Crystal, System, Method, Remark, Result
amorphous Al2O3 with 7.2×10¹⁴ OH/cm², "reaction OctPO3H2 → C8H18O3P* + H* (by O-H scission; OctPO3H2 = octylphosphonic acid), 2.22 nm² surface unit cell", rev-vdW-DF2//r2SCAN+rVV10, r2SCAN+rVV10 missed its lab check on barriers; one patch of a glass that a learned potential made; other bonds change too; the slab has a lower form, ΔE_TS (vs. separated reactants) -1.97 eV
amorphous SiO2 with 4.1 OH per nm², "reaction O-[C3H9Si]* + Ir(acac)3 → O-Ir(acac)2* + [C3H9Si]acac (Ir(acac)3 = tris(acetylacetonato)iridium) at a full inhibitor layer of (dimethylamino)trimethylsilane (bound by SiMe3(NMe2) + H* → SiC3H9* + C2H7N; 2.8 per nm²), less one molecule per cell,, 1.45 nm² cell", r2SCAN+rVV10, not checked against measurements; a higher saddle may lie on the way; one patch of a glass that a learned potential made; the slab has a lower form, ΔE_TS (vs. separated reactants) 2.37 eV; activation barrier from the adsorbed state 3.17 eV